Computed values

Within PBE+D3(BJ), trigonal In2Ga2SSe3 (P3m1, No. 156) ([1-100] axis strained uniaxially by +1.5%) is found to have an elastic strain energy of 1.201 meV/atom and a uniaxial stress σ (positive in tension) of 0.984 GPa. Within GGA-PBEsol, CdHgS2 (P3m1) is found to have a cell volume per atom of 25 Å^3/atom. rhombohedral MnCdC2O6 (R-3, No. 148) (in the unit cell of MnFeC2O6) was studied in r2SCAN+rVV10, where its maximum local spin moment equals 4.100 μB. Within RPBE+D3, monoclinic mercury zinc telluride (Hg2ZnTe3) (C2, No. 5) ((001) in-plane biaxial strain of +1%) is found to have a cell volume per atom of 31 Å^3/atom. rhombohedral intermetallic Gd2Au6Zn3 (R-3c, No. 167) was studied in PBE+U, where its calculated Eg sampled on the k-grid (possibly larger than the full-zone gap, set to 0 when less than 0.1 eV) equals 0.00 eV. rhombohedral aluminum cadmium indium oxide (AlCdInO4) (R3m, No. 160) was studied in MACE-MPA-0+D3(BJ) (machine-learned potential), where its modulus of rigidity (Hill average) equals 38.97 GPa, its modulus of elasticity (Hill average) equals 107.6 GPa, its elastic stiffness constant C11 equals 204.9 GPa, its elastic stiffness constant C12 equals 110.8 GPa, its elastic stiffness constant C13 equals 113.3 GPa and its elastic stiffness constant C33 equals 289.4 GPa. Within GGA-PBEsol, Al3As2Sb (P3m1) (-0.75% uniaxial strain along [1-100]) is found to have a cell volume per atom of 25 Å^3/atom. orthorhombic Ti4MoCN4 (Imm2, No. 44) ([010] axis strained uniaxially by +1.5%) was studied in GGA-PBE, where its lattice constant a equals 3.006 Å, its cell length b equals 4.334 Å, its cell parameter along the c axis equals 15.17 Å, its crystallographic density Dx equals 5.973 g/cm³, its average nearest-neighbor distance ⟨dNN⟩ equals 2.123 Å and its shortest Mo–X distance (X in the first shell) equals 2.160 Å. hexagonal indium copper gallium oxide (InCuGa2O4) (P-6m2, No. 187) ((10-10) in-plane biaxial strain of -1.6%) was studied in GGA-PBEsol, where its cell volume per atom equals 12 Å^3/atom. monoclinic yttrium scandium aluminum nitride (Y2Sc2AlN5) (Cm, No. 8) ([100] axis strained uniaxially by -1.2%) was studied in PET-MAD-S 1.6+D3(BJ) (machine-learned potential), where its cell volume per atom equals 12 Å^3/atom. NaMn3O6F (R-3) was studied in PBE+U, where its cell volume per atom equals 11 Å^3/atom. Within PBE+D3(BJ), trigonal tungsten tin sulfide (W2SnS6) (P3m1, No. 156) is found to have a cell volume per atom of 19 Å^3/atom.